{"compound": "orthorhombic Li2BaF4", "space_group": "Ama2", "method": "r²SCAN", "ΔE_f [eV per atom]": -3.5}
{"compound": "tetragonal Sr2Ca2Ag", "space_group": "I4/mmm", "method": "r²SCAN", "ΔE_f [eV per atom]": -0.1}
{"compound": "rhombohedral GdIBr", "space_group": "R3m", "method": "r2SCAN+rVV10", "ΔE_f [eV per atom]": -1.7}
{"compound": "Na2Bi", "space_group": "P6/mmm", "method": "r²SCAN", "ΔE_f [eV per atom]": -0.4}
{"compound": "monoclinic ordered Rb0.5Li0.5F", "space_group": "C2/c", "method": "r²SCAN", "ΔE_f [eV per atom]": -3.0}
{"compound": "double perovskite Ba2ScOsO6", "method": "HSE", "ΔE_f [eV per atom]": -2.6}
{"compound": "tetragonal GaSBr", "space_group": "P42", "method": "GGA-PBE", "ΔE_f [eV per atom]": -0.7}
{"compound": "FeGeSb2", "space_group": "I-42d", "method": "r²SCAN", "ΔE_f [eV per atom]": 0.3}
{"compound": "tetragonal lithium tetrathioantimonate (Li3SbS4)", "space_group": "I-42m", "method": "r2SCANh", "ΔE_f [eV per atom]": -1.0}
{"compound": "rhombohedral Hg2MnTeO6", "space_group": "R-3", "method": "HSE", "ΔE_f [eV per atom]": -0.9}
{"compound": "tetragonal BaMg3Se4", "space_group": "I-42m", "method": "HSEsol", "ΔE_f [eV per atom]": -1.5}
{"compound": "monoclinic NaFe2Cl7", "space_group": "C2/c", "method": "r2SCAN+U+rVV10", "ΔE_f [eV per atom]": -1.2}
{"compound": "tetragonal Cs2MnBr5", "space_group": "P4/mmm", "method": "r2SCAN+U+rVV10", "ΔE_f [eV per atom]": -1.5}
{"compound": "YIrGe", "space_group": "P-6m2", "method": "GGA-PBE", "ΔE_f [eV per atom]": -0.8}
{"compound": "LiSrScF6", "space_group": "C2", "method": "r²SCAN", "ΔE_f [eV per atom]": -4.0}
{"compound": "kermesite (antimony oxysulfide)", "method": "r2SCAN+D4", "ΔE_f [eV per atom]": -0.7}